1. In$_{3}$GaSe$_{3}$S, two-dimensional crystal: HSE06@PBE theoretical min. direct gap 2.605 eV
2. tetragonal GaAl$_{2}$P$_{3}$ (space group No. 119): LDA theoretical min. direct gap 1.711 eV
3. Zn2Ta2VO8 (space group C2/c): r²SCAN net magnetic moment μ 0.0 μ_B/atom
4. monoclinic GeSn$_{2}$N$_{4}$ (space group No. 11), +1% strain applied along the [001] axis: AM05 strain energy per atom 0.468 meV per atom, uniaxial stress (tension positive) 0.977 GPa
5. Hf3Ta2Al3 (space group P63/mcm): MACE-MPA-0 (machine-learned potential) wavenumber of the lowest-lying optical phonon at the Brillouin zone centre (negative if imaginary) 25.62 1/cm
6. trigonal ZnSiN$_{2}$ (space group No. 156), +0.5% strain applied along the [0001] axis: PBE average volume per atom 11 Å3/atom
7. trigonal BAlAs$_{2}$ (space group No. 156): PBE theoretical E$_{g}$ 0.3 eV
8. monoclinic HfSiN$_{2}$O (space group No. 9), same cell size and shape as GeSiN$_{2}$O: LDA theoretical E$_{g}$ 3.4 eV
9. ilmenite TiNiO$_{3}$: PBE maximum local spin moment 1.534 μB; vs expt.: ordered moment = 2.25 μB (ilmenite, for Ni)
10. orthorhombic MgNiZn (space group No. 74), pressurized to 12 GPa: PBEsol average volume per atom 13 Å3/atom
11. rhombohedral Mn$_{2}$ZrGeO$_{6}$ (space group No. 146): PBEsol formation energy -2.1 eV per atom
12. ZnSnCl$_{6}$, two-dimensional crystal, same cell size and shape as ZnGeCl$_{6}$: r²SCAN electron affinity 4.5 eV
13. tetragonal B$_{7}$N$_{6}$P (space group No. 119): GFN1-xTB (tight binding) theoretical E$_{g}$ 2.2 eV
14. rhombohedral GaAlNSb (space group No. 160): LDA density of states N(E) averaged over approximately E$_{F}$ ± 0.2 eV 0.244 states/eV per atom
15. hexagonal BaAlGaO$_{3}$H$_{2}$ (space group No. 190): PBE0@PBE theoretical E$_{g}$ 4.9 eV
16. rhombohedral Hg$_{6}$Sb$_{3}$As (space group No. 166), same cell size and shape as Cd$_{6}$Sb$_{3}$As: r²SCAN theoretical E$_{g}$ 0.0 eV